* BaZnInPb2 (I4mm): DFT-r2SCAN Drude plasma frequency calculated with r2SCAN 5.52 eV, r2SCAN resistivity of a square wire of width 8 nm at 300 K 27.4 micro-ohm cm, phonon contribution to the resistivity at 77 K (Ziman formula, r2SCAN meta-GGA) 3.72 micro-ohm cm, temperature coefficient of resistivity (TCR) due to electron-phonon scattering at 300 K, calculated with r2SCAN 0.34 % per K, Drude momentum relaxation time at T = 300 K calculated with r²SCAN 9.8 fs, ratio of the resistivity along the least conductive direction to that along the most conductive 7.99
* Ba2Tl3Sn (P3m1, trigonal): DFT-r2SCAN minimum over directions of the r2SCAN phonon-limited resistivity ρ at 300 K 137.58 micro-ohm cm, ratio of the largest to the smallest principal resistivity calculated with r2SCAN 1.02, phonon contribution to the electrical resistivity at 77 K (Ziman formula) 33.10 micro-ohm cm, temperature coefficient of resistivity (TCR) due to electron-phonon scattering at 300 K, calculated with r2SCAN 0.34 % per K, Drude momentum relaxation time at T = 300 K calculated with r²SCAN 5.0 fs, Drude plasma frequency calculated with r2SCAN 2.64 eV
* RbCa(CO3)F (P-6m2, hexagonal): r2SCAN, for one domain at 0 K absolute value of the piezoelectric charge constant d33 along the c axis 0.0 pC/N
* RbScP2O7 (R3m, rhombohedral): DFT-PBEsol calculated band-gap energy 4.44 eV
* SrBr2 (Pmn2_1, orthorhombic): DFT-r2SCAN highest piezoelectric coupling k² for thickness-longitudinal vibration 1.2 %, piezoelectric charge coefficient d33 along the direction of its maximum 4.6 pC/N, maximum longitudinal piezoelectric constant e33 0.19 C m⁻², maximum e31,f 0.17 C m⁻², maximum piezoelectric voltage constant g33 72.5 mV m/N, (e31,f²/ε)_max 0.4 GPa
* CaHI (P4/nmm, tetragonal): derived from a calculation of effective masses (r2SCAN on HSE06+D3's structure, without spin-orbit coupling) average in-plane hole effective mass (r2SCAN) 1.80 mₑ
* TaRuP (F-43m): DFT-HSE06 calculated direct gap Eg^dir 2.29 eV
* Nb6SnSb (Pm-3): phonons alone in PBEsol, at 300 K electron MFP at 300 K 1.2 nm